* Hf6CoGa2 (P-62m), Mo substituting for Hf (13-fold site), 8.33% Mo: r²SCAN length of lattice vector a 7.664 angstrom, c-axis lattice parameter 3.297 angstrom, average distance from the dopant site to its 13 nearest neighbors 3.058 angstrom, change in average atomic volume -2.290 %
* Ba2CaTeO6 (110) (Fm-3m), 8.9 Å film: r²SCAN ionization energy 5.55 eV
* Nb4V3C2N5 (Imm2), Ta at the Nb position (site 3 of 4), 25% Ta: PBEsol density of states within about 0.4 eV of the Fermi energy 0.589 states/eV per atom, spin polarization near E_F 8.15 %, net spin magnetization integrated over the cell 0.777 μ_B, maximum local spin moment 0.686 μ_B
* W3MoS3Se5 (Pm), Fe at the Mo position, 1 in 4: rVV10 substitutional energy 2.59 eV